DFT results

Crystal & Symmetry & Case & Functional & Remark & Defect formation energy ΔH_D,q (q = +1, E_F = E_V) [eV] & Defect formation energy ΔH_D,q (q = 0, E_F = E_V) [eV] \\
\hline
tetragonal In2MoO6 & P4_2/mnm & substitutional F impurity at the O site (FO), Wyckoff 4f, x = 0.28, y = 0.28, z = 0, most favourable chemical potentials for this defect & r²SCAN with HSE06 band edges & further charges may be stable; Its formation energy is below zero at every Fermi level, so either the crystal takes up this defect in bulk, or a competing phase that would limit it isn't listed & -2.75 & -0.59 \\